{"formula": "MnNi5Al", "sg": "P4/mmm", "xc": "rev-vdW-DF2", "remark": "not the ground state; doubtful: it includes the strain energy of another functional's geometry", "formation enthalpy [eV atom⁻¹]": -0.1}
{"formula": "Li3AsSSe3", "sg": "Cm", "xc": "r²SCAN", "remark": "doubtful: it includes the strain energy of another functional's geometry", "formation enthalpy [eV atom⁻¹]": -0.9}
{"formula": "ordered PuIn0.5Ga0.5", "sg": "P4/mmm", "xc": "DFT-LDA", "formation enthalpy [eV atom⁻¹]": -0.3}
{"formula": "NbRu4Ge3", "sg": "Pmmm", "xc": "GGA-PBEsol", "formation enthalpy [eV atom⁻¹]": -0.3}
{"formula": "V2MoIr9", "sg": "P4/mmm", "xc": "HSE", "formation enthalpy [eV atom⁻¹]": -0.5}
{"formula": "Co9AgCu2", "sg": "P-1", "case": "P-1 ordering, 67% unlike pairs", "xc": "HSE", "remark": "doubtful: it includes the strain energy of another functional's geometry", "formation enthalpy [eV atom⁻¹]": 0.1}
{"formula": "Sc2InAgSe4", "sg": "P2/m", "xc": "DFT-LDA", "formation enthalpy [eV atom⁻¹]": -1.1}
{"formula": "Zn2Fe3Ge", "sg": "R-3m", "xc": "r²SCAN", "remark": "doubtful: it includes the strain energy of another functional's geometry", "formation enthalpy [eV atom⁻¹]": 0.1}
{"formula": "PdGaSn", "sg": "R3m", "xc": "PET-OMat-S (machine-learned potential)", "formation enthalpy [eV atom⁻¹]": -0.3}
{"formula": "SnPt2S2Se4", "sg": "P3m1", "xc": "r²SCAN+rVV10", "formation enthalpy [eV atom⁻¹]": -0.5}
{"formula": "MnRu2PtNi4", "sg": "P4/mmm", "xc": "DFT-LDA", "formation enthalpy [eV atom⁻¹]": 0.1}
{"formula": "Ga4As3F3", "sg": "Cm", "xc": "SevenNet-0 (machine-learned potential)", "formation enthalpy [eV atom⁻¹]": -1.1}
{"formula": "Zr2Ni2Cu", "sg": "C2/c", "xc": "SOGGA11", "remark": "doubtful: it includes the strain energy of another functional's geometry", "formation enthalpy [eV atom⁻¹]": -0.3}
{"formula": "Ca2ScTaO6", "sg": "P4/mmm", "xc": "GGA-PBEsol", "formation enthalpy [eV atom⁻¹]": -3.2}
{"formula": "TiBi", "sg": "Pm-3m", "xc": "DFT-LDA", "remark": "doubtful: it includes the strain energy of another functional's geometry", "formation enthalpy [eV atom⁻¹]": 0.0}
{"formula": "Ba4SrMgN2Bi2", "sg": "Cmmm", "xc": "WC", "remark": "doubtful: it includes the strain energy of another functional's geometry", "formation enthalpy [eV atom⁻¹]": -0.8}
{"formula": "ordered LaAs0.5Sb0.5", "sg": "Imma", "xc": "PET-OMAD-S (machine-learned potential)", "formation enthalpy [eV atom⁻¹]": -1.2}
{"formula": "Sr4CuAuAs2", "sg": "I4mm", "xc": "GGA-PBEsol", "formation enthalpy [eV atom⁻¹]": -0.7}
{"formula": "ordered Sr2Ag3Al0.5Ga0.5", "sg": "Fmm2", "xc": "r²SCAN+SOC", "remark": "doubtful: it includes the strain energy of another functional's geometry", "formation enthalpy [eV atom⁻¹]": -0.3}
{"formula": "Cs4RbKP2", "sg": "P-62m", "xc": "PET-OMat-S (machine-learned potential)", "formation enthalpy [eV atom⁻¹]": -0.2}
{"formula": "Fe3Ir", "sg": "Immm", "xc": "RPA@PBEsol", "remark": "doubtful: it includes the strain energy of another functional's geometry", "formation enthalpy [eV atom⁻¹]": -0.1}
{"formula": "Sc2Au2Cd3", "sg": "C2/m", "xc": "r²SCAN", "formation enthalpy [eV atom⁻¹]": -0.5}
{"formula": "Pd2AlPb", "sg": "P2_1/c", "xc": "r²SCAN+SOC", "remark": "doubtful: it includes the strain energy of another functional's geometry", "formation enthalpy [eV atom⁻¹]": -0.5}
{"formula": "CuSi2", "sg": "Fm-3m", "xc": "GGA-PBEsol", "formation enthalpy [eV atom⁻¹]": 0.1}
{"formula": "Rh2Ir3Pt3", "sg": "C222", "xc": "PET-OMAD-S (machine-learned potential)", "formation enthalpy [eV atom⁻¹]": 0.0}
{"formula": "CsTcBr6", "sg": "R-3m", "xc": "DFT-LDA", "formation enthalpy [eV atom⁻¹]": -1.1}
{"formula": "ScSn2TaO6", "sg": "Fm-3m", "xc": "BEEF-vdW", "formation enthalpy [eV atom⁻¹]": -2.3}
{"formula": "Sc8SnSi3N2", "sg": "Amm2", "xc": "r²SCAN", "formation enthalpy [eV atom⁻¹]": -1.1}
{"formula": "Cs2NbBr4I2", "sg": "I4/mmm", "xc": "r²SCAN-L", "remark": "doubtful: it includes the strain energy of another functional's geometry", "formation enthalpy [eV atom⁻¹]": -1.5}
{"formula": "PtZn2Sn", "sg": "P6_3/mmc", "xc": "DFT-LDA", "remark": "doubtful: it includes the strain energy of another functional's geometry", "formation enthalpy [eV atom⁻¹]": -0.2}
{"formula": "Cr3Cu", "sg": "Cmmm", "xc": "MS-PBEl", "remark": "doubtful: it includes the strain energy of another functional's geometry", "formation enthalpy [eV atom⁻¹]": 0.3}
{"formula": "Ce2CuRh5B2", "sg": "I4/mmm", "xc": "GGA-PBEsol", "formation enthalpy [eV atom⁻¹]": -0.6}